Simulation summary

Sr3Zn3Ga (P-1) / PBEsol / Debye temperature derived from elastic moduli 213.2 K